DFT results

ωB97M-V/SMD//B3LYP-D4 gives Ti–N bond cleavage in Ti(OH)3-NHTi(OH)3 (a cluster model of an oxidized titanium nitride surface) by HF in aqueous solution (3 additional explicit waters, etchant concentration 1 mol/L, via initial coordination of the entering group to the metal) (remark: this method missed its lab check; includes the metal's uptake of water; the metal may hold too few waters; forms with a further bridge, which can be much lower, were left out) an electronic energy change on forming the reactant complex from the isolated reactants of -112.4 kJ mol⁻¹, a relative electronic energy of TS1 (Ti–F bond forming, separated reactants = 0) of -95.9 kJ mol⁻¹, a ΔEel of the intermediate vs. separated reactants (scissile bond intact, new non-aqua ligand on the metal) of -124.2 kJ mol⁻¹, a ΔE(TS2, Ti–N cleavage) relative to separated reactants of -81.0 kJ mol⁻¹ and a product complex (PC) electronic energy relative to infinitely separated reactants of -176.1 kJ mol⁻¹.
ωB97M-V/SMD//B3LYP-D4 predicts that Si-N bond breaking by F⁻(aq) in SiCN modeled as a Si(CH3)(OH)2-NHSiH3 cluster (associative pathway, 3 additional explicit waters, etchant concentration 1 mol/L) (remark: this method missed its lab check) has an electronic energy change on forming the reactant complex from the isolated reactants of -59.6 kJ mol⁻¹, a relative electronic energy of TS1 (Si–F bond forming, separated reactants = 0) of -22.1 kJ mol⁻¹, an electronic energy of adduct IM1 with respect to the separated reactants of -38.1 kJ mol⁻¹, an electronic energy ΔE of the second TS (transfer of H) measured from the separated reactants of 6.3 kJ mol⁻¹, an electronic energy of the addition intermediate Int2 relative to the separated-reactant asymptote of -9.9 kJ mol⁻¹ and an electronic energy of TS3 (Si–N bond cleavage and H transfer) relative to separated reactants of -5.8 kJ mol⁻¹.
ωB97M-V/SMD//B3LYP-D4 gives the hydrolysis of the Si-Si bond in SiH(OH)2-SiH3 (a cluster model of silicon) in aqueous solution (adduct-free direct route in pure H₂O, 3 explicit waters in addition to the reactants) (remark: this method missed its lab check) an electronic energy change on forming the reactant complex from the isolated reactants of -41.0 kJ mol⁻¹, an electronic energy of the first transition state relative to the separated reactants (Si-O forms, Si-Si breaks and H transfer) of 42.1 kJ/mol, an intermediate's electronic energy (after bond scission and attachment of a new group to the center) referenced to the reactants at infinite separation of 24.4 kJ mol⁻¹, a ΔE(TS2, 2 H transfers) relative to separated reactants of 33.1 kJ mol⁻¹ and a product complex (PC) electronic energy relative to infinitely separated reactants of -147.3 kJ mol⁻¹.
ωB97M-V/SMD//B3LYP-D4 gives the aqueous cleavage of the Si-O bond of Si(OH)3-OH by NH2OH (by its O) (3 further explicit waters, etchant at 1 mol/L, associative path) (remark: this method missed its lab check) an electronic energy change on forming the reactant complex from the isolated reactants of -44.2 kJ mol⁻¹, a relative electronic energy of TS1 (Si–O bond forming, separated reactants = 0) of -16.2 kJ mol⁻¹, an electronic energy of adduct IM1 with respect to the separated reactants of -29.1 kJ mol⁻¹, an electronic energy ΔE of the second TS (transfer of H) measured from the separated reactants of 14.3 kJ mol⁻¹, an electronic energy of the addition intermediate Int2 relative to the separated-reactant asymptote of 1.2 kJ mol⁻¹ and an E_elec(TS3, Si–O cleavage) − ΣE_elec(isolated reactants) of 5.8 kJ mol⁻¹.
ωB97M-V/SMD//B3LYP-D4 gives the aqueous Si(SiH3)3–Cl + H2O reaction (Si–Cl cleavage, cluster model of Si following a halogen etch) (neat H₂O, associative path, 3 added explicit H₂O) (remark: this method missed its lab check) an electronic energy change on forming the reactant complex from the isolated reactants of -29.1 kJ mol⁻¹, a ΔEel(separated reactants → intermediate adduct) of -33.6 kJ mol⁻¹, an E_elec(TS2, Si–Cl breaking and H transfer) − E_elec(separated reactants) of -20.7 kJ mol⁻¹ and a product complex (PC) electronic energy relative to infinitely separated reactants of -35.5 kJ mol⁻¹.
ωB97M-V/SMD//B3LYP-D4 gives the wet-etch step in which HF in water breaks the Si-C bond of the SiC or SiCO model cluster Si(CH2SiH3)F2-CH2SiH3 (associative pathway, 3 additional explicit waters, etchant concentration 1 mol/L) (remark: this method missed its lab check) an electronic energy change on forming the reactant complex from the isolated reactants of -20.3 kJ mol⁻¹, an Eel(TS1) − Eel(separated reactants) for Si–F bond formation with H transfer of -7.8 kJ mol⁻¹, a ΔEel(separated reactants → intermediate adduct) of -20.4 kJ mol⁻¹, an E_elec of transition state TS2 (Si–C cleavage with 2-fold H transfer) relative to the sum of the isolated reactant energies of 102.7 kJ mol⁻¹ and a product complex (PC) electronic energy relative to infinitely separated reactants of -107.3 kJ mol⁻¹.
ωB97M-V/SMD//B3LYP-D4 gives the breaking of the Sn-O bond by aqueous F⁻ in tin silicate modeled as the cluster Sn(OH)3-OSi(OH)3 (3 additional explicit waters, etchant concentration 1 mol/L, via initial coordination of the entering group to the metal) (remark: this method missed its lab check; includes the metal's uptake of water; the metal may hold too few waters; forms with a further bridge, which can be much lower, were left out) an electronic energy change on forming the reactant complex from the isolated reactants of -118.9 kJ mol⁻¹, a relative electronic energy of TS1 (Sn–F bond forming, separated reactants = 0) of -101.5 kJ mol⁻¹, a first-intermediate electronic energy (after the metal binds a new group other than water, before bond cleavage) referenced to the reactants at infinite separation of -157.3 kJ mol⁻¹, a ΔE(TS2, 2 H transfers) relative to separated reactants of -119.3 kJ mol⁻¹, an electronic energy, with respect to the isolated reactants, of the second intermediate with the bond unbroken and a new group other than H2O bound to the metal centre of -135.0 kJ mol⁻¹ and an E_elec(TS3, Sn–O cleavage) − ΣE_elec(isolated reactants) of -121.7 kJ mol⁻¹.
ωB97M-V/SMD//B3LYP-D4 gives the aqueous oxidation of the Si-Si bond of SiH3-SiH3 (a cluster model of silicon) by peracetic acid (one-step oxidation, [etchant] = 1 M, 3 extra explicit H2O) (remark: this method missed its lab check) an electronic energy change on forming the reactant complex from the isolated reactants of -23.8 kJ mol⁻¹, an electronic energy of the transition state relative to the separated reactants (2 Si-O bonds form, Si-Si breaks, O-O breaks and H transfer) of 67.5 kJ/mol and a product complex (PC) electronic energy relative to infinitely separated reactants of -539.8 kJ mol⁻¹.